RPBE ΔSCF on r²SCAN+rVV10 geometries gives a surface Rh atom (bonded to 9 Rh, and to I of the adsorbate; 0.1 Å above the adsorbate-free surface's top heavy atom; one of 3 alike) beside reacted HI (split into I (on Rh) and H (on Rh)) on adsorbate-free Rh(111) (coverage 1.01 per nm²) (remark: its lab check passed, but had no case like this; other products may be lower) a BE(Rh 3d5/2) relative to the Fermi edge with single-line experimental calibration of 306.87 eV and a XPS chemical shift of Rh 3d5/2 from the substrate component of -0.35 eV.